Computed values

A free-standing 3.08 nm thick (100) film of TaN (Fm-3m) (14 atomic layers, 300 K, current along [011]) was studied in PBEsol on rescaled r2SCAN geometries (remark: not checked against measurements; partly reconstructed from the ideal cut), where its ballistic conductance per unit width at E − E_F = -0.2 eV equals 56.8 G₀/nm, its ballistic conductance per unit width at E − E_F = -0.1 eV equals 58.8 G₀/nm, its ballistic conductance per unit width at E − E_F = +0.1 eV equals 60.1 G₀/nm and its ballistic conductance per unit width at E − E_F = +0.2 eV equals 60.0 G₀/nm.
Within RPBE on rescaled r2SCAN geometries, a freestanding 2.14-nm-thick (001)-oriented thin film of tetragonal Al₃Ru₂ (I4/mmm, No. 139) (15 atomic layers, both faces Al-terminated and cut 1.26 Å above the next Ru layer, 300 K, current along [110]) (remark: not checked against measurements) is found to have a ballistic conductance per unit width at E − E_F = -0.2 eV of 15.9 G₀/nm, a ballistic conductance per unit width at E − E_F = -0.1 eV of 14.5 G₀/nm, a ballistic conductance per unit width at E − E_F = +0.1 eV of 12.5 G₀/nm and a ballistic conductance per unit width at E − E_F = +0.2 eV of 11.5 G₀/nm.
Within PBEsol on rescaled r2SCAN geometries, a freestanding 1.12-nm-thick (101)-oriented thin film of tetragonal copper dialuminide (I4/mcm, No. 140) (18 atomic layers, both faces Al-terminated and cut 0.34 Å above the next Cu layer, with 4.3 F atoms/nm² adsorbed in an ordered layer on the top face, 300 K, current along [010]) (remark: not checked against measurements) is found to have a ballistic Landauer conductance per width of 7.35 G₀/nm, a Sharvin conductance per unit area of 0.506 ×10¹⁵ S/m², a ballistic conductance per unit area relative to bulk of 0.530 and a relative conductivity σ/σ_bulk (constant-τ approximation, same τ for both) of 0.316.
A free-standing 2.32 nm thick (0001) film of Ti (P63/mmc) (10 atomic layers, 300 K, current along [11-20]) was studied in RPBE on rescaled r2SCAN geometries (remark: not checked against measurements; functionals differ widely on its moments), where its ballistic conductance per unit width at E − E_F = -0.2 eV equals 17.7 G₀/nm, its ballistic conductance per unit width at E − E_F = -0.1 eV equals 16.4 G₀/nm, its ballistic conductance per unit width at E − E_F = +0.1 eV equals 22.8 G₀/nm and its ballistic conductance per unit width at E − E_F = +0.2 eV equals 30.2 G₀/nm.